crystal  system  method  remark  initial-state Ga 1s binding-energy shift (relative to its element's mean in the defect-free film) [eV]  initial-state Ga 1s binding-energy shift (relative to the same atom without the defect) [eV]
InGaZnO₄ in the amorphous state  Ga atom (bonded to 4 O; 3.44 Å from the defect) at an O vacancy holding one H (charge +1; as H on metal; the missing O was bonded to 3 In and 1 Zn; nearest metals Zn at 1.9 Å, In at 2.0 Å, In at 2.4 Å, In at 2.4 Å and Ga at 3.5 Å)  r2SCAN  not checked against measurements; a learned potential made the glass; without the cell's charged background, about 0.2 eV higher per unit of positive charge; with the core hole its sign may differ  0.40  0.02